Computed values

Task: estimate the a collision-limit estimate on CCSD(T)//PBE0-D3(BJ) with Lindemann falloff result for the gas-phase reaction AlH2Cp → AlHCp + H (remark: not checked against measurements).
Answer: log10 of an upper bound on the rate constant in s⁻¹ (300 °C, in 100 Pa of N2) -13.7

Task: estimate the a collision-limit estimate on CCSD(T)//PBE0-D3(BJ) with Lindemann falloff result for the gas-phase reaction CH2CHCHCH2 → CH2CHCCH2 + H (remark: not checked against measurements).
Answer: log10 of an upper bound on the rate constant in s⁻¹ (300 °C, in 100 Pa of N2) -21.1

Q: What does a collision-limit estimate on ωB97M-V//PBE0-D3(BJ) with Lindemann falloff give for the gas-phase reaction SiBr2Cl2 → SiBrCl2 + Br (remark: not checked against measurements)?
A: The log10 of an upper bound on the rate constant in s⁻¹ (300 °C, in 100 Pa of N2) is -17.7.

Task: estimate the a collision-limit estimate on PBE0-D3(BJ) with Lindemann falloff result for the gas-phase reaction Al(N(CH3)2)2Cp → Al(N(CH3)2)2 + Cp (remark: not checked against measurements).
Answer: log10 of an upper bound on the rate constant in s⁻¹ (300 °C, in 100 Pa of N2) -8.1

Task: estimate the a collision-limit estimate on PBE0-D3(BJ) with Lindemann falloff result for the gas-phase reaction ScCp3 → ScCp2 + Cp (remark: not checked against measurements).
Answer: log10 of an upper bound on the rate constant in s⁻¹ (300 °C, in 100 Pa of N2) -4.4

Q: What does a collision-limit estimate on r²SCAN-D4//PBE0-D3(BJ) with Lindemann falloff give for the gas-phase reaction Al(N(CH3)2)2I → Al(N(CH3)2)(CH3N)I + CH3 (remark: not checked against measurements)?
A: The log10 of an upper bound on the rate constant in s⁻¹ (300 °C, in 100 Pa of N2) is -9.6.

Q: What does a collision-limit estimate on r²SCAN-D4//PBE0-D3(BJ) with Lindemann falloff give for the gas-phase reaction CH3NCO → CH3 + NCO (remark: not checked against measurements)?
A: The log10 of an upper bound on the rate constant in s⁻¹ (300 °C, in 100 Pa of N2) is -15.8.

Q: What does a collision-limit estimate on ωB97M-V//PBE0-D3(BJ) with Lindemann falloff give for the gas-phase reaction Al(MeCp)(CH3)2 → Al(CH3)2 + MeCp (remark: not checked against measurements)?
A: The log10 of an upper bound on the rate constant in s⁻¹ (300 °C, in 100 Pa of N2) is -11.1.

Task: estimate the a collision-limit estimate on CCSD(T)//PBE0-D3(BJ) with Lindemann falloff result for the gas-phase reaction AlHBr2 → AlBr2 + H (remark: not checked against measurements).
Answer: log10 of an upper bound on the rate constant in s⁻¹ (300 °C, in 100 Pa of N2) -18.6

Task: estimate the a collision-limit estimate on ωB97M-V//PBE0-D3(BJ) with Lindemann falloff result for the gas-phase reaction cyclo[C(CH3)(SiI3)CHCHCHCH] → MeCp + SiI3 (remark: not checked against measurements).
Answer: log10 of an upper bound on the rate constant in s⁻¹ (300 °C, in 100 Pa of N2) -3.7

Task: estimate the a collision-limit estimate on CCSD(T)//PBE0-D3(BJ) with Lindemann falloff result for the gas-phase reaction CH3CH(CH3)CH3 → CH3C(CH3)CH3 + H (remark: not checked against measurements).
Answer: log10 of an upper bound on the rate constant in s⁻¹ (300 °C, in 100 Pa of N2) -19.2

Q: What does a collision-limit estimate on ωB97M(2)//PBE0-D3(BJ) with Lindemann falloff give for the gas-phase reaction Rh(C2H4)2(acac) → Rh(C2H4)2 + acac (acac: acetylacetonate) (remark: not checked against measurements)?
A: The log10 of an upper bound on the rate constant in s⁻¹ (300 °C, in 100 Pa of N2) is -14.1.

Q: What does a collision-limit estimate on r²SCAN-D4//PBE0-D3(BJ) with Lindemann falloff give for the gas-phase reaction AlH(CH3)Cl → Al(CH3)Cl + H (remark: not checked against measurements)?
A: The log10 of an upper bound on the rate constant in s⁻¹ (300 °C, in 100 Pa of N2) is -14.3.

Q: What does a collision-limit estimate on PBE0-D3(BJ) with Lindemann falloff give for the gas-phase reaction cyclo[CH(CH2CH3)CH2CH2CH2CH2] → cyclo[CH(CH2)CH2CH2CH2CH2] + CH3 (remark: not checked against measurements)?
A: The log10 of an upper bound on the rate constant in s⁻¹ (300 °C, in 100 Pa of N2) is -13.8.

Task: estimate the transition-state theory on r²SCAN-D4//PBE0-D3(BJ) with Lindemann falloff result for the gas-phase reaction Al(Me-amd)(CH3)2 → Al(CH3)3 + CH3NCNCH3 (Me-amd: N,N'-dimethylacetamidinate) (remark: the same calculation in ωB97M-V missed its lab check on main-group rates; the saddle lies below the separated products; a bond opens before this saddle, over an unknown barrier).
Answer: log10 of an upper bound on the rate constant in s⁻¹ (300 °C, in 100 Pa of N2) -7.4

Task: estimate the a collision-limit estimate on PBE0-D3(BJ) with Lindemann falloff result for the gas-phase reaction CH3CH2CH2CH3 → CH3CH2CH2 + CH3 (remark: not checked against measurements).
Answer: log10 of an upper bound on the rate constant in s⁻¹ (300 °C, in 100 Pa of N2) -13.5